monoclinic Sr₂CdRuO₆ [C2/m, no. 12], ruthenium-99 Mössbauer spectra | r2SCAN | isomeric shift of ruthenium referred to Ru metal 0.30 mm/s | Mössbauer quadrupole coupling of ruthenium 0.30 mm/s | principal EFG component Vzz at the Ru site 3.92 ×10²¹ V/m² | asymmetry parameter η of the Ru EFG tensor 0.46
rhombohedral FrRuCl₆ [R3̄m, no. 166], ruthenium-99 Mössbauer spectra | r2SCAN+rVV10 | isomeric shift of ruthenium referred to Ru metal -0.14 mm/s | Mössbauer quadrupole coupling of ruthenium -0.02 mm/s | principal EFG component Vzz at the Ru site -0.32 ×10²¹ V/m² | asymmetry parameter η of the Ru EFG tensor 0.30